Simulation summary

[GGA-PBEsol] monoclinic Cr2MoWN4 [P2/m, no. 10]: density of electronic states g(E) within roughly 0.4 eV on either side of the Fermi level = 0.642 states/eV per atom, ΔH_mix relative to CrMoN2 (P-3m1) and CrWN2 (P-3m1) = -2.431 meV per atom
[DFT-LDA] orthorhombic ZrTiSi4 [Amm2, no. 38], neutral V_Si (site 3 of 4), 30-atom host supercell: density of electronic states g(E) within roughly 0.4 eV on either side of the Fermi level = 0.307 states/eV per atom
[GGA-PBEsol] PtPdAlZn [Fmmm]: density of electronic states g(E) within roughly 0.4 eV on either side of the Fermi level = 0.303 states/eV per atom
[GGA-PBEsol] rock-salt ZrC [Fm-3m, no. 225]: density of electronic states g(E) within roughly 0.4 eV on either side of the Fermi level = 0.158 states/eV per atom